crystal & symmetry & theory & shortest bond length from Sn to its first coordination sphere [angstrom] & distance from tin to the furthest atom in its first coordination sphere [angstrom] \\
\hline
SnSi$_{5}$C$_{6}$ & C2, #5 & DFT-r2SCAN & 2.112 & 2.129 \\